Simulation summary

Formula; Space group; Case; Functional; Remark; Result
reaction Ir(acac)(CO)2* → Ir(acac)(CO)* + CO* on Ir(211); -; acac: acetylacetonate; r2SCAN+rVV10//rev-vdW-DF2; the same calculation in rev-vdW-DF2 missed its lab check; "reaction barrier measured from the adsorbed reactant 0.00 eV; E_TS − E(gas-phase reactant) -5.09 eV"
tBuCOOH adsorbed on diamond(100)-(2×1), with one H on each dimer atom; -; not dissociated, surface concentration 0.99E14 cm-2; r2SCAN+rVV10; -; smallest interatomic distance between non-bonded adsorbate H and surface H atoms 2.20 Å
Ni₅Al₃; No. 65; N substituting for Al in an off-center position, Al(2b) site, setting with a < b; r²SCAN; -; "point-defect relaxation volume from a 192-site supercell calculation 0.1 Å³; nearest defect atom–Ni distance 1.83 Å; distance of the N defect atom from the centre of its site 1.49 Å"
clean RuAl(110) slab; -; "surface Al atom (bonded to 6 Ru and 3 Al, and to Sn of the adsorbate; 0.1 Å below the adsorbate-free surface's top heavy atom; one of 2 alike) beside intact adsorbed Sn(NMe2)4, adsorbed at an areal density of 1.00/nm²"; r2SCAN ΔSCF on r2SCAN+rVV10 geometries; "its lab check passed, but had no case like this; partly dissociated, with a bond stretched by over 18%; at best metastable, as a reacted form is lower"; "XPS chemical shift of Al 2p3/2 from the substrate component 0.10 eV; ΔBE_initial(Al 2p3/2) vs. substrate peak 0.29 eV; ΔBE_final(Al 2p3/2) vs. substrate peak -0.19 eV"
Ru(0001), with a quarter layer of O in hcp hollows (2×2); -; "surface Ru atom (bonded to H and 9 Ru; 1.2 Å below the adsorbate-free surface's top heavy atom; one of 2 alike) beside intact adsorbed SiMe3(NHSiMe3), coverage 0.99 per nm²"; r2SCAN ΔSCF on r2SCAN+rVV10 geometries; its lab check passed, but had no case like this; "Ru 3d5/2 XPS peak position on a Fermi-referenced binding-energy scale calibrated with one measured line 279.57 eV; XPS chemical shift of Ru 3d5/2 from the substrate component -0.42 eV; ΔBE_initial(Ru 3d5/2) vs. substrate peak -0.39 eV; ΔBE_final(Ru 3d5/2) vs. substrate peak -0.03 eV"
Sb adsorbed on free-standing monolayer 1T-HfSe₂; -; -; rev-vdW-DF2; "depends on the cell's size; its spin or shape changed in this method; such values missed their lab check"; "(0/-) level relative to the valence band maximum 0.67 eV; (0/-) level's depth below the conduction band minimum -0.11 eV; position of the 0/-1 defect transition level relative to E_vac -5.02 eV"
In-Ga-Zn oxide (amorphous, 1:1:4 metal atomic ratio); -; "Ga atom (neighbours O at 1.80, 1.82, 1.85 and 1.94 Å; nearest metal Zn at 2.67 Å; 3.08 Å from the defect) at an O vacancy (charge +2; the missing O was bonded to 2 Ga and 1 Zn; nearest metals Zn at 2.6 Å, Ga at 3.0 Å, Zn at 3.1 Å, Ga at 3.1 Å and In at 3.1 Å)"; r2SCAN ΔSCF; "not checked against measurements; a learned potential made the glass; includes a lasting rearrangement of the glass; without the cell's charged background, about 0.2 eV higher per unit of positive charge"; Ga 2p XPS binding energy shift vs. the mean over Ga atoms in the defect-free film 0.17 eV
Br-covered Au(100) at a coverage of 11.9 Br atoms/nm², starting from the clean surface; -; reaction Br(g) → Br(surface), in-plane supercell area: 1.34 nm2; r2SCAN+rVV10; "this method missed its lab check; a rebuilt layer, which a real surface needn't reach"; ΔE_r averaged over coverage from 0 to this value -2.08 eV
interstitial oxygen in amorphous gallium zinc oxide (Ga:Zn = 1:2); -; at a site where it rests at charge 0 as a peroxide ion, with O bonded to Zn at 1.97 Å, Ga at 2.21 Å, Zn at 2.24 Å, and O bonded to Zn at 1.93 Å, Zn at 2.00 Å; HSE06; "a learned potential made the glass; not checked against measurements, and a related check on crystals missed; the RPA puts such levels lower in energy; one site in one model; includes a lasting rearrangement of the glass"; (0/2-) level's depth below the conduction band minimum 1.15 eV
clean W(110) surface; -; "Cl atom (bonded to 3 W of the surface; one of 2 alike) of the adsorbed product of the step MoO2Cl* → MoO2* + Cl* (earlier: MoO2Cl2 dissociates at its bond to Cl), adsorbed at an areal density of 0.88/nm²"; r2SCAN+rVV10; the product may have lower forms; "minimum Cl–W bond distance to the substrate 2.52 Å; longest Cl–W(surf) bond length 2.58 Å; vertical offset Δz from the highest non-H atom of the pre-adsorption surface 2.0 Å"
gas-phase dissociative attachment (e + Pt(PF₃)₂ → PF₃⁻ + Pt(PF₃)); -; -; PBE0-D3(BJ)//ωB97X-D3(BJ); not checked against measurements; thermodynamic energy threshold E_thr at 0 K 2.17 eV
gaseous C4F10⁻; -; doublet, much stretched, anion of: decafluorobutane; ωB97X-D3(BJ); -; "shortest d(C–F) 1.328 Å; shortest C-C distance 1.485 Å"